DFT results

* RhNi3Ge4 (Pm): rev-vdW-DF2 density of electronic states g(E) within roughly 0.4 eV on either side of the Fermi level 0.336 states/eV per atom
* Co7Pd (P-6m2), neutral Co-site vacancy (VCo) (site 2 of 3), Co-rich case, periodic cell with 24 atoms: PET-OMat-S (machine-learned potential) ΔEf 1.6 eV
* HfZrSn2Se8 (P-1): r2SCAN meta-GGA (remark: doubtful: it includes the strain energy of another functional's geometry) formation energy -0.9 eV atom⁻¹
* SrAl4O7 (C2/c), Al-site Sb (SbAl) (site 2 of 2), substitution level 1/16: r2SCAN meta-GGA energy of substitution 5.9 eV
* LaGa2Si2 (P-3m1): BEEF-vdW computed Eg 0.0 eV
* Zr4RhGe (I422): DFT (PBEsol) formation energy -0.7 eV atom⁻¹
* WAlO4 (C2/m), W-site Sc (ScW), substitution level 1/6: DFT (PBEsol) cell parameter a 9.120 Å, b lattice parameter 5.818 Å, c-axis length 4.558 Å, doped-site bond distance d_avg, averaged over the 6 nearest neighbours 2.072 Å, ΔV_atom/V_atom 1.656 %
* HfIrAl2 (Cmcm), (010) surface, 14.3 Å film: DFT (PBEsol) E_surf 2.0 J/m^2